DFT results

Within vdW-DF2, a sheet of Y2GeCl2 (space group R-3m) (1 layer) is found to have a computed energy band gap of 0.35 eV.
K<sub>2</sub>PdS<sub>2</sub> (010) (space group Cmc2<sub>1</sub>) (5.7 Å film) was studied in r2SCAN+SOC, where its E<sub>vac</sub> − E<sub>CBM</sub> equals 1.56 eV.
Within PET-OMat-S (machine-learned potential), Hf2WPt (space group Cmmm) is found to have a volume per atom of 18.3 Å3/atom.
W2MoAl (space group Ama2) was studied in BEEF-vdW, where its density of electronic states g(E) within roughly 0.4 eV on either side of the Fermi level equals 0.403 states/eV per atom.
The Co<sub>Hf</sub> defect (6-fold site) in Hf<sub>3</sub>Ge<sub>2</sub> (space group P4/mbm) (8.33% Co) was studied in HSE06, where its density of electronic states g(E) within roughly 0.4 eV on either side of the Fermi level equals 0.432 states/eV per atom.
Within AM05+U+SOC, the Fe<sub>Sn</sub> defect in SnS<sub>2</sub> (space group I4<sub>1</sub>/amd) (1 in 8) is found to have a net spin magnetisation per cell of 1.999 μ_B, a maximum atom-resolved spin moment of 2.430 μ_B and a magnitude of the largest atomic orbital magnetic moment of 0.033 μ_B.
The P<sub>C</sub> defect (next to 4 Si) in WSi<sub>2</sub>C<sub>3</sub> (space group P3m1) (1 in 12) was studied in r2SCAN, where its energy of substitution equals 1.20 eV.
Within optB88-vdW, Mg<sub>2</sub>Si<sub>3</sub>O<sub>8</sub> (110) (space group C2/m) (9.4 Å film) is found to have an E<sub>vac</sub> − E<sub>CBM</sub> of 3.47 eV.